Calculated properties

[r2SCAN+SOC] HfTa₂VC₃ (R3m), neutral missing C atom (next to 6 Ta), 28-atom supercell: density of states within about 0.4 eV of the Fermi level = 0.482 states/eV per atom
[PBEsol] TiTa₂Mo (Immm), (010) surface plane, film 9.2 angstroms in thickness: density of states within about 0.2 eV of the Fermi level = 1.113 states/eV per atom
[r2SCAN] RuPtGa₂ (P4/mmm): lattice constant a = 4.198 Å, lattice constant c = 3.184 Å
[r2SCAN] Ti6InGaSe (F-43m): volume = 18.3 Å³ per atom